First-principles data

HfZr2TiO8 [P-42m], at 7.5 GPa
functional: PBE+U
volume: 11 Å³/atom

Cd2 Mg1 S5 Zn2 [R3m]
functional: PET-OMat-S (machine-learned potential)
shear modulus (Hill average): 22.46 GPa
Young's modulus (Hill average): 59.67 GPa
elastic constant C11: 87.03 GPa
elastic constant C12: 43.72 GPa
elastic constant C13: 38.58 GPa
elastic constant C33: 106.4 GPa

O6 Sr2 Ta1 Ti1 [P4/mmm]
functional: GGA-PBEsol
density of states within about 0.2 eV of the Fermi level: 0.201 states/eV per atom

Cd4MnSe5 [R3m]
functional: r²SCAN
net magnetic moment: 0.5 μB/atom

Na1 Pd1 Si2 [Cmcm]
functional: optB88-vdW
formation energy: -0.1 eV/atom

B1 Ni6 Si2 [P-62m]
functional: r²SCAN
density of states at the Fermi level: 0.408 states/eV per atom

fluorite-type Al2Cu [Fm-3m], -3% biaxial strain parallel to (001), zero out-of-plane strain
functional: r²SCAN
lowest optical phonon at the zone centre (negative if imaginary): 295.4 cm⁻¹

Si4 Ta5 Ti1 Zr2 [Cmm2]
functional: rSCAN
calculated band gap: 0.0 eV